First-principles data

Calculations on Pd2 Pt1 Sc2 Zr1 (Immm, #71) with WC (remark: doubtful: it includes the strain energy of another functional's geometry) yield a ΔH_mix relative to Sc2ZrPt3 (Immm) and Sc2ZrPd3 (Immm) of 7.182 meV/atom.